| Compound | Symmetry | Method | Mean distance from Y to its 12 nearest neighbours [Å] | Mean distance from Sc to its 12 nearest neighbours [Å] |
|---|---|---|---|---|
| Pd3Pt6ScY2 | C2/m | DFT-r2SCAN | 2.883 | 2.844 |
| Pd3Pt6Sc2Y | C2/m | DFT-r2SCAN | 2.864 | 2.830 |